{"compound": "Hf2InN", "space_group": "R3m", "method": "PET-OMAD-S (machine-learned potential)", "bulk modulus [GPa]": 140}
{"compound": "Hf2NbGe2", "space_group": "P4/mbm", "method": "MACE-MPA-0 (machine-learned potential)", "bulk modulus [GPa]": 153}
{"compound": "monoclinic BaSr2Zn3O6", "space_group": "#5", "method": "rigid-ion Morse (force field)", "bulk modulus [GPa]": 79}
{"compound": "rhombohedral BaGe7P12", "space_group": "#148", "method": "MACE-MPA-0 (machine-learned potential)", "bulk modulus [GPa]": 48}
{"compound": "rhombohedral Ba2SBr2", "space_group": "#166", "system": "lattice parameters set to Pb2SBr2 values", "method": "BEEF-vdW", "bulk modulus [GPa]": 33}
{"compound": "D022 VAl3", "space_group": "I4/mmm", "method": "GGA-PBEsol", "bulk modulus [GPa]": 127}
{"compound": "cubic Mo3Zn", "space_group": "#223", "method": "GGA-PBEsol", "bulk modulus [GPa]": 245}
{"compound": "tetragonal ordered Cs0.5Rb0.5CaSb", "space_group": "#99", "method": "PET-OMat-S (machine-learned potential)", "bulk modulus [GPa]": 17}
{"compound": "cubic HfPtCuIn", "space_group": "#216", "method": "SevenNet-0 (machine-learned potential)", "bulk modulus [GPa]": 162}
{"compound": "tetragonal FeRhCu2", "space_group": "#123", "method": "PET-OMat-S (machine-learned potential)", "bulk modulus [GPa]": 154}
{"compound": "tetragonal InO", "space_group": "#92", "method": "GGA-PBEsol", "bulk modulus [GPa]": 60}
{"compound": "tetragonal YZrN2", "space_group": "#123", "method": "GGA-PBEsol", "bulk modulus [GPa]": 218}
{"compound": "rhombohedral Hg2Zn5S7", "space_group": "#160", "method": "GGA-PBEsol", "bulk modulus [GPa]": 71}
{"compound": "orthorhombic Na2MnS2", "space_group": "#72", "system": "lattice parameters set to Na2CoS2 values", "method": "r²SCAN", "bulk modulus [GPa]": 47}
{"compound": "TiTa2SnS8", "space_group": "P2/m", "method": "r²SCAN+D3(BJ)", "bulk modulus [GPa]": 40}
{"compound": "Ti2Pd2GeSi", "space_group": "Pmc21", "method": "GGA-PBEsol", "bulk modulus [GPa]": 175}